Calculated properties

MnS2 (Pa-3), spins ferromagnetic; DFT-r2SCAN (remark: doubtful: it includes the strain energy of another functional's geometry); heat of formation -0.51 eV/atom [lab value: MnS2 (hauerite, Pa-3): formation enthalpy -223.8 kJ/mol (298 K)]
GaSe, sheet; DFT (LDA); heat of formation -0.52 eV/atom
MoNiP2 (#164); PET-OMat-S (machine-learned potential); heat of formation -0.53 eV/atom
4H-SiC (P63mc), started as P63mc; DFT-r2SCAN; heat of formation -0.36 eV/atom [lab value: formation enthalpy -66.6 kJ/mol (4H)]
Ag2CuBi (#156); RPBE; heat of formation 0.26 eV/atom
PdCoSe2 (#166); DFT-PBE; heat of formation -0.16 eV/atom
InGaBN3 (#107); SevenNet-0 (machine-learned potential); heat of formation 0.32 eV/atom
Bi3SbSe3Te3 (Cm); DFT-PBE (remark: doubtful: it includes the strain energy of another functional's geometry); heat of formation -0.25 eV/atom
Co2AgSn (#225); PET-OMat-S (machine-learned potential) (remark: not the ground state); heat of formation 0.20 eV/atom
Ba2MnVO6 (#25); DFT-PBEsol; heat of formation -2.56 eV/atom
TiTaC2 (#166); MACE-MPA-0 (machine-learned potential); heat of formation -0.82 eV/atom
sodium calcium orthosilicate (#121); DFT-PBEsol; heat of formation -2.49 eV/atom
copper monoxide (#216); DFT (LDA) (remark: doubtful: it includes the strain energy of another functional's geometry); heat of formation -0.63 eV/atom [lab value: CuO (monoclinic, C2/c): formation enthalpy -157.3 kJ/mol, or -0.8152 eV/atom]
Ta2W3Ge5Si5 (#8); DFT-r2SCAN (remark: doubtful: it includes the strain energy of another functional's geometry); heat of formation -0.14 eV/atom
MnCoNiF6 (#102); PBE+U; heat of formation -2.56 eV/atom
Al2SbBr (#8); PBE+D3(BJ); heat of formation -0.17 eV/atom